Computed values

| Formula | System | Functional | Remark | Result |
|---|---|---|---|---|
| (101) surface of α-cristobalite SiO₂ with a single-silanol density of 4.9 nm⁻² | Ta atom (in C6H19N3OTa; bonded to 3 N and O, and to O of the surface) of the adsorbed product of the step O-Ta(NMe2)4* + H2O → O-Ta(NMe2)3(OH)* + HNMe2 (earlier: Ta(NMe2)5 binds at O-H and loses NMe2 as HNMe2), coverage 0.61 per nm² | r2SCAN+rVV10 | the product may have lower forms | shortest bond length Ta-N 1.94 Å; longest bond length Ta-N 2.00 Å; bond length Ta-O 2.09 Å; bond length Ta-O (to the surface) 1.96 Å; height above the adsorbate-free surface's top heavy atom 1.9 Å |
| Ru(0001), with a full layer of H in fcc hollows | Ta atom (in C10H31N5Ta, which has no bond to the surface; bonded to 5 N) of reacted Ta(NMe2)5 (turned into C10H31N5Ta (with H from the slab, with no bond to the surface)), coverage 0.99 per nm² | r2SCAN+rVV10 | other products may be lower | shortest bond length Ta-N 1.95 Å; longest bond length Ta-N 2.40 Å; height above the adsorbate-free surface's top heavy atom 5.1 Å |